Computed values

Calculations on In2SnO4 (space group Pc, #7) with r²SCAN+rVV10 yield a density of 6.57 g/cm³, an energy above competing phases of 44 meV/atom and a cohesive energy of 4.62 eV/atom.
With r²SCAN+U, we obtain for CuMg9O10 (space group C2/m) (remark: not an altermagnet) a spin polarisation of a current along its best direction of 0.00 %, a largest altermagnetic splitting of 0.00 eV and a mean altermagnetic splitting of 0.000 eV.
Calculations on SrNi2C2 (space group Amm2, #38) with r²SCAN yield a density of 5.77 g/cm³, an energy above competing phases of 189 meV/atom, a cohesive energy of 5.23 eV/atom and a states at Fermi level of 0.17 per eV per atom.
With r²SCAN, we obtain for ZrNb3Fe6Ga2 (space group P3m1, #156) a volume of 14.2 Å³ per atom.
With r²SCAN, we obtain for the (120) surface of Mn4WN5 (space group I-4) a work function of 4.45 eV.
Calculations on TaNb2Te5 (space group Pnma) with r²SCAN+rVV10 yield a formation energy of -0.50 eV per atom.
With r²SCAN+rVV10, we obtain for CaPb3OSe3 (space group P4/mmm, #123) a volume of 26.0 Å³ per atom.
Calculations on ZrTaN3 (space group Pba2, #32) with r²SCAN yield a volume of 12.3 Å³ per atom.